When orthorhombic perovskite YScO3(001) with a cubic MgSe(100) overlayer is calculated with r2SCAN+rVV10, the work of separation per unit area is 1.12 J/m², the shortest interfacial contact distance is 2.00 Å and the interface dipole barrier is 0.159 eV.
We ran r2SCAN+rVV10 with HSE06 band edges on Imm2 SrSi6N8(010) on R-3c Al2O3(0001) and found that its valence band discontinuity ΔE_v (positive if higher in the film) is 1.54 eV and its conduction band discontinuity ΔE_c (positive if higher in the film) is -2.21 eV.
When monoclinic ZrS3(001) with a t-ZrO2(100) overlayer is calculated with r2SCAN+rVV10, the work of separation per unit area is 0.594 J/m², the shortest interfacial contact distance is 2.92 Å and the interface dipole barrier is 0.620 eV.
When Ge/GaAs0.625P0.375 on Ge(110) is calculated with HSE06 with spin–orbit coupling (remark: this method failed a lab check: barrier for electrons), the conduction band discontinuity ΔE_c (positive if higher in the second layer) is 0.135 eV.
We ran r2SCAN+rVV10 on orthorhombic Sr3P4(010) with a TiO2(100) (P42/mnm) overlayer and found that its work of separation per unit area is 0.777 J/m², its shortest interfacial contact distance is 2.38 Å and its interface dipole barrier is 2.29 eV.
We ran HSE06 with spin–orbit coupling on the junction between Ge and Si0.59375Ge0.28125Sn0.125 (substrate: Ge(001)) and found that its valence band discontinuity ΔE_v (positive if higher in the first layer) is 0.295 eV, its computed bandgap of the first layer is 0.716 eV and its computed bandgap of the second layer is 0.761 eV.
When a vertical CdPSe3/In2Se3-tet heterostructure of monolayers is calculated with r2SCAN+rVV10 with HSE06 band edges, the conduction band discontinuity ΔE_c (positive if higher in the top layer) is 0.131 eV.
We ran r2SCAN+rVV10 on Sc4SbTe4 (space group C2/m, #12) and found that its ΔH_f is -1.38 eV atom⁻¹.
When Fm-3m LaH2(111) on Fm-3m Al(110) is calculated with r2SCAN+rVV10, the work of separation per unit area is 1.39 J/m², the shortest interfacial contact distance is 1.88 Å and the work function difference (film minus the substrate) is -1.69 eV.
When a cubic SnTe(100)/cubic PbF2(110) heterostructure is calculated with r2SCAN+rVV10 with HSE06 band edges, the valence band discontinuity ΔE_v (positive if higher in the film) is 3.81 eV and the conduction band discontinuity ΔE_c (positive if higher in the film) is -1.37 eV.
When rhombohedral Al2O3(01-12) with a rhombohedral NdAlO3(10-11) overlayer, fit 2 is calculated with r2SCAN+rVV10, the work of separation per unit area is 1.87 J/m², the shortest interfacial contact distance is 1.83 Å and the interface dipole barrier is -2.01 eV.
We ran HSE06 with spin–orbit coupling on the junction between Ge0.3125Si0.6875 and Ge0.6875Si0.3125 (substrate: Si(001)) and found that its conduction band discontinuity ΔE_c (positive if higher in the second layer) is 0.145 eV, its valence band discontinuity ΔE_v (positive if higher in the first layer) is -0.390 eV, its computed bandgap of the first layer is 0.896 eV and its computed bandgap of the second layer is 0.651 eV.
When Cu(111)/PbI2 monolayer is calculated with r2SCAN+rVV10, the rigid work of separation is 0.417 J/m², the interfacial spacing is 2.84 Å, the work function Φ of the contact is 4.94 eV and the vacuum level shift on adding the 2D layer is -0.956 eV.
We ran r2SCAN+rVV10 on cubic RuGe(110) with a cubic RbAu(110) overlayer and found that its work of separation per unit area is 1.21 J/m², its shortest interfacial contact distance is 2.47 Å and its interface dipole barrier is -2.88 eV.
When AuZnAl (space group F-43m, #216) is calculated with r2SCAN, the G is 19 GPa and the Young modulus is 53 GPa.
We ran r2SCAN on the interface between Al and amorphous HfSiO4 (remark: a learned potential made the glass) and found that its vacuum work function of the electrode cleaved from the insulator is 4.14 eV and its unrelaxed work of adhesion is 1.37 J/m².
We ran r2SCAN on the interface between IrTa and amorphous ZrO2 (remark: a learned potential made the glass; this method failed a lab check: effective work function on HfO₂) and found that its eWF is 4.10 eV.
When P-6m2 MoP(0001) on Pm-3m SrMnO3(111) is calculated with r2SCAN+rVV10 with HSE06 band edges (remark: this method failed a lab check: a barrier's change between two metals on one substrate), the Schottky barrier Φ_n is 0.116 eV and the Schottky barrier Φ_p is 1.83 eV.
As measured, VB (CrB type, Cmcm) has a density of 5.44 g/cm³ (pycnometry). When vanadium monoboride (space group Pnma, #62) is calculated with r2SCAN+rVV10, the mass density is 5.72 g/cm^3, the E_compound − E_competing phases is 9 meV per atom, the E_coh is 6.52 eV atom⁻¹ and the N(E_F) is 0.24 per eV per atom.
When Fe12GaSi3(11-20) surface (space group R-3m, #166) is calculated with r2SCAN, the surface energy γ is 2.03 J/m².
When Y5Zr3N8 (space group R-3m, #166) is calculated with r2SCAN, the G is 148 GPa and the Young modulus is 358 GPa.
When a vertical PtSSe/WTeSe heterostructure of monolayers is calculated with r2SCAN+rVV10 with HSE06 band edges, the conduction band discontinuity ΔE_c (positive if higher in the top layer) is 0.00719 eV.
We ran r2SCAN on the interface between ScY and amorphous Al2O3 (remark: a learned potential made the glass; this method failed a lab check: effective work function on HfO₂) and found that its eWF is 3.40 eV.
When Cu on BAs(110) is calculated with r2SCAN with HSE06 band edges (remark: this method failed a lab check: a barrier's change between two contacts on one III–V crystal; this method failed a lab check: a barrier's change between two nitrides or other such compounds on Si or Ge), the Schottky barrier Φ_n is 1.46 eV and the Schottky barrier Φ_p is 0.302 eV.
We ran r2SCAN+rVV10 with HSE06 band edges on P-1 Bi4O7(010) on P-3m1 MgBr2(0001) and found that its valence band discontinuity ΔE_v (positive if higher in the film) is 3.18 eV and its conduction band discontinuity ΔE_c (positive if higher in the film) is -0.186 eV.
When hexagonal C(0001) on top of cubic Rb2Te(111) is calculated with r2SCAN+rVV10 with HSE06 band edges (remark: this method failed a lab check: a barrier's change between two metals on one substrate), the Schottky barrier Φ_n is 2.25 eV and the Schottky barrier Φ_p is 0.271 eV.
We ran r2SCAN+rVV10 on cubic BaSnO3(100) with a hexagonal NbAu2(11-20) overlayer and found that its shortest interfacial contact distance is 1.87 Å and its interface dipole barrier is 0.818 eV.
When trigonal La2O3(0001) with a hexagonal Sc5Si3(0001) overlayer is calculated with r2SCAN+rVV10, the shortest interfacial contact distance is 2.02 Å and the interface dipole barrier is 1.41 eV.
When the interface between Pd3Zr and amorphous SiO2 is calculated with r2SCAN (remark: a learned potential made the glass), the eWF is 4.24 eV, the vacuum work function of the electrode cleaved from the insulator is 4.21 eV and the unrelaxed work of adhesion is 0.953 J/m².
We ran r2SCAN+rVV10 with HSE06 band edges on W(111)/Sb2Te3 monolayer (remark: the sheet didn't stay whole; this method failed a lab check: a barrier's change between two contacts, against spectra) and found that its Schottky barrier Φ_n is 0.0234 eV and its Schottky barrier Φ_p is 0.711 eV.
When cubic Ir(110) with an orthorhombic Pd3S(001) overlayer is calculated with r2SCAN+rVV10, the work of separation per unit area is 3.91 J/m², the shortest interfacial contact distance is 2.67 Å and the work function difference (film minus the substrate) is -0.580 eV.
When I-42d ZnSiAs2(110) on Fd-3m Si(110) is calculated with r2SCAN+rVV10, the work of separation per unit area is 2.57 J/m², the shortest interfacial contact distance is 2.33 Å and the interface dipole barrier is -0.302 eV.